Simulation summary

Within r2SCAN, Pr₂(C₂O₄)(HPO₃)₂·4H₂O (P1̄) is found to have a me* of 21.00 m_0.

Within r2SCAN+U, CrVO4 (Pmn21) is found to have a me* of 3.50 m_0.